First-principles data

the aqueous equilibrium [Ga(H2O)6]³⁺ + C2H4NO2⁻ ⇌ [Ga(C2H4NO2)(H2O)4]²⁺ + 2 H2O, ligand, in any protonation state: glycinate / ωB97M-V/SMD//B3LYP-D4 with 12 explicit outer waters plus a DLPNO-CCSD(T) correction found without them (remark: the same calculation in ωB97M-V/SMD missed its lab check; the method's mean absolute error on like measurements is 2.3 log units) / log10 of the stability constant at 25 °C: 11.6
AlCl3 adsorbed on dried amorphous SiO2, with strained, exposed Si and 1.4 free OH per nm², coverage 0.69 per nm², intact / r²SCAN+rVV10 (remark: one small patch, and a learned potential made the glass; the surface is metastable, as it has a lower form; at best metastable, as a reacted form is lower in r2SCAN+rVV10) / distortion energy of the surface on adsorption: 0.21 eV / adsorbate preparation energy: 0.33 eV / interaction energy of the deformed adsorbate and surface: -2.14 eV / nonlocal correlation contribution to the adsorption energy (dispersion): -0.33 eV / change in zero-point vibrational energy on adsorption: 0.03 eV / highest harmonic wavenumber of the adsorbate: 570 1/cm